Crystal, Symmetry, Case, Method, Calculated E_gap [eV]
Ca₃ZnO, #221, "+2% biaxial strain in the (110) plane, other dimensions held", HISS, 0.00
Ge₆S₃Se₂Te, #8, +2.4% biaxial strain in the (001) plane, GGA-PBEsol, 0.23